{"formula": "CsLaO2", "sg": "P63/mmc", "xc": "DD-r2SCANH with spin-orbit coupling", "DD-r2SCANH minimum direct gap minus fundamental gap [eV]": 0.00}
{"formula": "Cs4MoO5", "sg": "I4, No. 79", "xc": "DD-r2SCANH with spin-orbit coupling", "DD-r2SCANH minimum direct gap minus fundamental gap [eV]": 0.06}
{"formula": "CaMgZr2N4", "sg": "R-3m, No. 166", "xc": "DD-r2SCANH with spin-orbit coupling", "DD-r2SCANH minimum direct gap minus fundamental gap [eV]": 0.85}
{"formula": "Ag2GaSe2I", "sg": "Cc, No. 9", "xc": "DD-r2SCANH with spin-orbit coupling", "DD-r2SCANH minimum direct gap minus fundamental gap [eV]": 0.00}
{"formula": "KSr(CO3)F", "sg": "P-6m2", "xc": "DD-r2SCANH with spin-orbit coupling", "DD-r2SCANH minimum direct gap minus fundamental gap [eV]": 0.00}
{"formula": "Li5PSe4Cl2", "sg": "Amm2", "xc": "DD-r2SCANH with spin-orbit coupling", "DD-r2SCANH minimum direct gap minus fundamental gap [eV]": 0.11}
{"formula": "zircon-type YAsO4", "xc": "DD-r2SCANH with spin-orbit coupling", "DD-r2SCANH minimum direct gap minus fundamental gap [eV]": 0.00}
{"formula": "MgSn(BO3)2", "sg": "R-3, No. 148", "xc": "DD-r2SCANH with spin-orbit coupling", "DD-r2SCANH minimum direct gap minus fundamental gap [eV]": 0.09}
{"formula": "In2GaAlO6", "sg": "P-6m2, No. 187", "xc": "DD-r2SCANH with spin-orbit coupling", "DD-r2SCANH minimum direct gap minus fundamental gap [eV]": 0.31}
{"formula": "K2ZnGeSe4", "sg": "I-4, No. 82", "xc": "DD-r2SCANH with spin-orbit coupling", "DD-r2SCANH minimum direct gap minus fundamental gap [eV]": 0.00}
{"formula": "LiLu2O2N", "sg": "P-3m1, No. 164", "xc": "DD-r2SCANH with spin-orbit coupling", "DD-r2SCANH minimum direct gap minus fundamental gap [eV]": 0.68}
{"formula": "NaCaLaF6", "sg": "P3, No. 143", "xc": "DD-r2SCANH with spin-orbit coupling", "DD-r2SCANH minimum direct gap minus fundamental gap [eV]": 0.00}
{"formula": "K4S3Cl2", "sg": "Pmc2_1, No. 26", "xc": "DD-r2SCANH", "DD-r2SCANH minimum direct gap minus fundamental gap [eV]": 0.06}
{"formula": "CdSb2O6", "sg": "P-31m, No. 162", "xc": "DD-r2SCANH with spin-orbit coupling", "DD-r2SCANH minimum direct gap minus fundamental gap [eV]": 0.34}
{"formula": "LaZrTaO6", "sg": "P321", "xc": "DD-r2SCANH with spin-orbit coupling", "DD-r2SCANH minimum direct gap minus fundamental gap [eV]": 0.01}
{"formula": "Cs2CaSnO4", "sg": "P2/c, No. 13", "xc": "DD-r2SCANH with spin-orbit coupling", "DD-r2SCANH minimum direct gap minus fundamental gap [eV]": 0.00}